DFT results

Formula  System  Theory  Remark  Ga 2p core-level binding energy shift relative to the Ga average in the defect-free film [eV]
low-density a-InGaZnO4 (ρ = 4.75 g/cm³)  Ga atom (neighbours O at 1.85, 1.90, 2.03 and 2.18 Å; H at 1.55 Å; nearest metal In at 2.87 Å; 1.55 Å from the defect) at interstitial H (charge -1; as H on metal; nearest metals Ga at 1.6 Å, In at 2.6 Å, Zn at 2.7 Å, In at 3.4 Å and Ga at 3.6 Å)  LAK ΔSCF on r2SCAN geometries  not checked against measurements; a learned potential made the glass; usually not the lowest form at this charge; without the cell's charged background, about 0.2 eV higher per unit of positive charge  0.00